First-principles data

PdSn3Bi3 (space group I4mm) was studied in HSE06, where its mean atomic volume equals 27 Å3/atom.

BeMnS2 (space group I-42d) (at 3 GPa) was studied in r²SCAN, where its mean atomic volume equals 17 Å3/atom.

Within r²SCAN, CuAgAl2Te4 (space group P1) is found to have a mean atomic volume of 29 Å3/atom.

Within PET-MAD-S 1.6 (machine-learned potential), SrLaGa8 (space group C2/m) is found to have a mean atomic volume of 20 Å3/atom.